{"compound": "BaSiF6", "space_group": "R-3m", "system": "+3% [0001] uniaxial strain", "method": "r2SCAN", "lowest optical phonon at the zone centre (negative if imaginary) [cm⁻¹]": -29.11}
{"compound": "RuIr2CuAl4", "space_group": "P4mm", "method": "LDA (VWN)", "density of states within about 0.2 eV of the Fermi level [states/eV per atom]": 0.237}
{"compound": "CdCu6In", "space_group": "P-6m2", "method": "LDA", "formation energy [eV per atom]": 0.04}
{"compound": "Co3Ga2Ge", "space_group": "Cmmm", "system": "+3.6% shear strain between [100] and [001]", "method": "LDA", "calculated band gap [eV]": 0.00}
{"compound": "LaPdIn3", "space_group": "I4mm", "method": "HSE06", "calculated band gap [eV]": 0.00}
{"compound": "CaF2-type NiSi2", "method": "r2SCAN+rVV10", "density of states within about 0.4 eV of the Fermi level [states/eV per atom]": 0.267}
{"compound": "fcc Ag", "system": "-0.8% [111] uniaxial strain", "method": "HSE06", "calculated band gap [eV]": 0.00, "experiment": "unstrained Ag (Fm-3m): band gap = 0 eV (a metal, no gap)"}
{"compound": "MgLaCu2P2", "space_group": "P-3m1", "method": "HSEsol", "lowest optical phonon at the zone centre (negative if imaginary) [cm⁻¹]": 109.4}
{"compound": "Mg5Li", "space_group": "P-62m", "method": "PET-OMAD-S (machine-learned potential)", "volume [Å³ per atom]": 21.8}
{"compound": "Ni4Ag", "space_group": "C2/m", "method": "HSEsol", "density of states within about 0.4 eV of the Fermi level [states/eV per atom]": 0.274, "spin polarisation near the Fermi level [%]": -26.99, "largest spin moment on one atom [μB]": 1.059}
{"compound": "Co2NiPt3Cu6", "space_group": "C2/m", "method": "EAM (force field)", "bulk modulus [GPa]": 156}
{"compound": "NbCuZn", "space_group": "Cmcm", "method": "r2SCAN", "remark": "without LO-TO splitting", "highest zone-center phonon frequency [cm⁻¹]": 270}
{"compound": "BaCaAg2Sn2", "space_group": "Imm2", "system": "-2.25% biaxial strain in the (100) plane", "method": "r2SCAN+SOC", "calculated band gap [eV]": 0.00}
{"compound": "LaCu2GaGe", "space_group": "I4mm", "method": "HSE06", "formation energy [eV per atom]": -0.58}
{"compound": "Sc2RuPt", "space_group": "P4/mmm", "method": "HSE06", "formation energy [eV per atom]": -1.18}
{"compound": "Pb3As4", "space_group": "P-43m", "method": "PET-OMat-S (machine-learned potential)", "shear modulus (Hill average) [GPa]": 18.48, "Young's modulus (Hill average) [GPa]": 44.11, "elastic constant C11 [GPa]": 41.79, "elastic constant C12 [GPa]": 15.12, "elastic constant C44 [GPa]": 22.99, "Poisson's ratio (Hill average)": 0.194}